Within r2SCAN+rVV10, Sc2NiSi (Amm2, orthorhombic) is found to have an incompressibility of 102 GPa.

Gd4SiTe3 (I4/mmm, tetragonal) was studied in r2SCAN, where its incompressibility equals 62 GPa.

Within r2SCAN, Mn2Co3Si (Cmmm, orthorhombic) is found to have an incompressibility of 210 GPa.

Within r2SCAN+rVV10, Sc7Ni2Te2 (Imm2) is found to have an incompressibility of 80 GPa.

Within r2SCAN+rVV10, Ag3Au2 (C2/m, monoclinic) is found to have an incompressibility of 133 GPa.

Within r2SCAN+rVV10, ReHg8As7P8 (P1, triclinic) is found to have an incompressibility of 38 GPa.

ordered Mg0.5Zn0.5Se0.5S0.5 (P3m1, trigonal) was studied in r2SCAN+rVV10, where its incompressibility equals 64 GPa.

GaMoO4 (C2/m, monoclinic) was studied in r2SCAN+U+rVV10, where its incompressibility equals 249 GPa.

Within r2SCAN, VMnSb2 (P-3m1) is found to have an incompressibility of 73 GPa.

Cu4ZrTe4 (P-43m, cubic) was studied in r2SCAN, where its incompressibility equals 60 GPa.

NiFe2Se4 (C2/m, monoclinic) was studied in r2SCAN, where its incompressibility equals 51 GPa.

calcite-type gallium borate was studied in r2SCAN, where its incompressibility equals 215 GPa.

Within r2SCAN, Th2CoC (Cmcm) is found to have an incompressibility of 117 GPa.

GeSiTe3 (P-31m, trigonal) was studied in r2SCAN+rVV10, where its incompressibility equals 31 GPa.

MgBe4Te5 (P3m1, trigonal) was studied in r2SCAN+rVV10, where its incompressibility equals 54 GPa.

Within r2SCAN, Ca3Pd6Sn5 (Pmmn, orthorhombic) is found to have an incompressibility of 89 GPa.

RbHoCdSe3 (Cmcm) was studied in r2SCAN+rVV10, where its incompressibility equals 28 GPa.

Within r2SCAN+rVV10, cubic cesium hexafluoroaluminate is found to have an incompressibility of 42 GPa.

Within r2SCAN, Fe2Ni3 (C2/m, monoclinic) is found to have an incompressibility of 200 GPa.

Cu3RuO6 (R-3, rhombohedral) was studied in r2SCAN, where its incompressibility equals 172 GPa.

Bi7CrSi8O28 (P1, triclinic) was studied in r2SCAN, where its incompressibility equals 91 GPa.

Within r2SCAN, Sr2Co3O8 (R-3m, rhombohedral) is found to have an incompressibility of 137 GPa.

silver thiophosphate (Ag3PS4) (Pmn21, orthorhombic) was studied in r2SCAN, where its incompressibility equals 44 GPa.

ordered LaTe0.25S0.75 (R-3m, rhombohedral) was studied in LDA, where its incompressibility equals 86 GPa.